Within r2SCAN, ordered Mg0.5Cd0.5SiSe3 in C222 is found to have an average volume per atom of 27 Å^3/atom.